Computed values

LDA (VWN) run on Ga4BAs3Sb2 (Cm), neutral Sb interstitial, 30-atom cell finished: theoretical HOMO-LUMO gap = 0.000 eV
MACE-MPA-0+D3(BJ) (machine-learned potential) run on W2SSeTe2 (P3m1, no. 156), sulfur-site phosphorus, substitution level 1/4 finished: substitutional energy = 1.21 eV
PBE0 run on YCd2SbO6 (R3), P substituting for Sb, 1 in 4 finished: theoretical maximum bandgap in the neighbourhood of the Fermi energy = 4.077 eV, theoretical HOMO-LUMO gap = 4.077 eV
r2SCAN run on ScZr3In3 (0001) (P63/m, no. 176), 12.2 Å thick finished: workfunction = 3.91 eV
HSE06 run on ScAg2In (Fm-3m), Cu substituting for Ag, 1 in 16 finished: substitutional energy = 0.03 eV
PET-OMat-S (machine-learned potential) run on Sc8Rh4Co2NiPd (P2/m, no. 10) finished: enthalpy of formation = -0.75 eV per atom
r2SCAN+SOC run on La3SnO2 (I4/mmm, no. 139), neutral interstitial carbon atom, relative to the pure elements, supercell of 30 atoms (remark: doubtful: it includes the strain energy of another functional's geometry) finished: defect formation energy = 1.42 eV
PBEsol0 run on BaB6 (Pm-3m, no. 221), barium-site strontium, substitution level 1/8 (remark: doubtful: the cell isn't fully relaxed) finished: theoretical maximum bandgap in the neighbourhood of the Fermi energy = 0.902 eV, theoretical HOMO-LUMO gap = 0.902 eV